At the ωB97X-D3(BJ) level, the transition state of the gas-phase oxygen transfer Ir(C2H4)(acac) + N2O → IrO(C2H4)(acac) + N2 (triplet path; acac: acetylacetonate) shows a N-O distance (breaking bond) of 1.63 Å, a N-O Mayer bond order (breaking bond) of 0.61, a Ir-O distance (forming bond) of 2.27 Å and a Ir-O Mayer bond order (forming bond) of 0.47.